{"formula": "TlSe-type InGaSe2", "sg": "I4/mcm", "case": "(100) surface, 4.1 Å film", "xc": "HISS", "ionization potential (IP) [eV]": 6.0}
{"formula": "LiYS2", "sg": "I41/amd", "case": "(101) surface, 9.7 Å film", "xc": "DFT-LDA", "ionization potential (IP) [eV]": 6.1}
{"formula": "CdCl2 (cadmium chloride)", "sg": "R-3m", "case": "two-dimensional crystal, 1 layer", "xc": "DFT-LDA", "ionization potential (IP) [eV]": 8.1}
{"formula": "chalcopyrite AgInSe2", "sg": "I-42d", "case": "(110) surface, 8.6 Å film", "xc": "HSE06 hybrid DFT", "ionization potential (IP) [eV]": 6.3}